| crystal | space group | method | E$_{g}$ (r2SCAN, 300 K) [eV] |
|---|---|---|---|
| Ag$_{2}$O$_{3}$ (silver(III) oxide) | #43 | r2SCAN meta-GGA | 0.58 |